Computed values

tetragonal Sr$_{4}$As$_{2}$O (space group #139) by r2SCAN (remark: doubtful: it includes the strain energy of another functional's geometry) -> enthalpy of formation -1.86 eV/atom
SnPb5O8 (space group P42212) by PBE (remark: doubtful: it includes the strain energy of another functional's geometry) -> enthalpy of formation -1.12 eV/atom
hexagonal WMoN$_{2}$ (space group #194) by PET-OMAD-S (machine-learned potential) -> enthalpy of formation -0.56 eV/atom
orthorhombic CsKAg$_{2}$O$_{2}$ (space group #71) by MACE-MPA-0 (machine-learned potential) -> enthalpy of formation -0.87 eV/atom
monoclinic Pt$_{4}$Si$_{3}$Ge (space group #6) by PBEsol -> enthalpy of formation -0.68 eV/atom
CuSe2 (space group Pa-3) by PBE (remark: doubtful: it includes the strain energy of another functional's geometry) -> enthalpy of formation -0.07 eV/atom [experiment: CuSe2 (phase not stated): formation enthalpy = -10.3 kcal/mol, or -0.149 eV/atom (298 K)]
orthorhombic Cu$_{12}$Sn$_{2}$SiGe (space group #42) by AM05 -> enthalpy of formation -0.05 eV/atom
orthorhombic CdHgPI (space group #25) by PBE+D3(BJ) (remark: doubtful: it includes the strain energy of another functional's geometry) -> enthalpy of formation -0.23 eV/atom
1T-HfS$_{2}$ (space group #164), atomically thin sheet, layer number N = 1 by r2SCAN+rVV10 -> enthalpy of formation -1.82 eV/atom
trigonal ScGe$_{2}$SbTe$_{5}$ (space group #156) by r2SCAN (remark: doubtful: it includes the strain energy of another functional's geometry) -> enthalpy of formation -0.43 eV/atom
tetragonal SrGa$_{4}$ (space group #139) by PET-OMat-S (machine-learned potential) -> enthalpy of formation -0.42 eV/atom
rhombohedral InGaO$_{3}$ (space group #148) by PBEsol -> enthalpy of formation -1.79 eV/atom
L12 TaCo$_{3}$ by PET-OMat-S (machine-learned potential) -> enthalpy of formation -0.24 eV/atom
orthorhombic TiTaRu$_{2}$ (space group #51) by MACE-MPA-0 (machine-learned potential) -> enthalpy of formation -0.54 eV/atom
CuGaO2 (space group R3m) by LDA (remark: doubtful: it includes the strain energy of another functional's geometry) -> enthalpy of formation -1.29 eV/atom
rhombohedral ScGaO$_{3}$ (space group #148) by PBE -> enthalpy of formation -2.64 eV/atom